Calculated properties

LAK + Landauer transport run on Ag substituting for Ti at the (113) twin boundary in C54 TiSi2, 2.79 solute atoms per nm², with a the shortest axis and c the longest (remark: the same calculation in r2SCAN missed its lab check on pure metals' clean boundaries; may not be converged) finished: solute-induced increase in specific grain boundary resistance = 0.28 fΩ m², resistance–area product (RA) = 1.94 fΩ m², average reflection probability R = 54.0 %, G/A (Landauer) = 0.2780 ×10¹⁵ S/m²
r2SCAN + Landauer transport run on Zn at the Σ19 (331)[1-10] symmetric tilt grain boundary in fcc Cu, substitutional at Cu site, 3.59 solute atoms/nm² (remark: this method missed its lab check on pure metals' clean boundaries; may not be converged) finished: solute-induced increase in specific grain boundary resistance = 0.020 fΩ m², resistance–area product (RA) = 0.275 fΩ m², average reflection probability R = 24.1 %, G/A (Landauer) = 0.8777 ×10¹⁵ S/m²
r2SCAN + Landauer transport run on interstitial N at the Σ5 (310)[001] symmetric tilt grain boundary in θ-CuAl2, 2.2 solute atoms per nm² (remark: this method missed its lab check on pure metals' clean boundaries; may include another fault beside the boundary; may not be converged) finished: solute-induced increase in specific grain boundary resistance = 0.353 fΩ m², resistance–area product (RA) = 0.855 fΩ m², average reflection probability R = 44.1 %, G/A (Landauer) = 0.5160 ×10¹⁵ S/m²
r2SCAN + Landauer transport run on W at the Σ17 [001] (530) STGB in Mo (bcc), substitutional at Mo site, 3.46 solute atoms/nm² (remark: this method missed its lab check on pure metals' clean boundaries; the solute hardly binds there; the solute's site lies off the boundary plane; may not be converged) finished: solute-induced increase in specific grain boundary resistance = -0.001 fΩ m², resistance–area product (RA) = 0.860 fΩ m², average reflection probability R = 50.8 %, G/A (Landauer) = 0.5904 ×10¹⁵ S/m²
LAK + Landauer transport run on substitutional Ru on the Ni site at the Σ7(321)[-111] symmetric tilt grain boundary in CsCl-type NiAl, solute concentration per unit boundary area: 3.26 nm⁻² (remark: the same calculation in r2SCAN missed its lab check on pure metals' clean boundaries; may not be converged) finished: solute-induced increase in specific grain boundary resistance = 0.222 fΩ m², resistance–area product (RA) = 1.01 fΩ m², average reflection probability R = 51.4 %, G/A (Landauer) = 0.5073 ×10¹⁵ S/m²
PBEsol + Landauer transport run on N-decorated Σ19 (116)/[1-10] STGB in BCC W, interstitial solute, 1.62×10¹⁴ atoms/cm² (remark: the same calculation in r2SCAN missed its lab check on pure metals' clean boundaries; may not be converged) finished: solute-induced increase in specific grain boundary resistance = -0.1 fΩ m², resistance–area product (RA) = 1.08 fΩ m², average reflection probability R = 50.9 %, G/A (Landauer) = 0.4716 ×10¹⁵ S/m²
LAK + Landauer transport run on W substituting for Ni at the (101) twin boundary in MnP-type NiSi, 1.98 solute atoms per nm² (remark: the same calculation in r2SCAN missed its lab check on pure metals' clean boundaries; a lower structure may exist; may not be converged) finished: solute-induced increase in specific grain boundary resistance = 1.27 fΩ m², resistance–area product (RA) = 3.02 fΩ m², average reflection probability R = 65.2 %, G/A (Landauer) = 0.2157 ×10¹⁵ S/m²
r2SCAN + Landauer transport run on H at the Σ3 (112)[1-10] symmetric tilt grain boundary in fcc Ir, interstitial, 5.52 solute atoms per nm² (remark: this method missed its lab check on pure metals' clean boundaries; may not be converged) finished: solute-induced increase in specific grain boundary resistance = -0.052 fΩ m², resistance–area product (RA) = 0.523 fΩ m², average reflection probability R = 51.1 %, G/A (Landauer) = 0.9776 ×10¹⁵ S/m²